{"compound": "LaZn3Pt2", "space_group": "P6/mmm", "method": "SevenNet-l3i5 (machine-learned potential)", "θD from the mean sound velocity [K]": 229.8}
{"compound": "magnesium metasilicate (MgSiO3)", "space_group": "Ibam, #72", "observed": "MgSiO3 (enstatite, Pbca): Debye temperature 719 K", "method": "SevenNet-0 (machine-learned potential)", "θD from the mean sound velocity [K]": 518.9}
{"compound": "AgTeSe2", "space_group": "I4/mmm, #139", "method": "MACE-MPA-0 (machine-learned potential)", "θD from the mean sound velocity [K]": 212.1}
{"compound": "ordered AgBr0.25Cl0.75", "space_group": "Pm-3m, #221", "method": "GFN1-xTB (tight binding)", "θD from the mean sound velocity [K]": 146.7}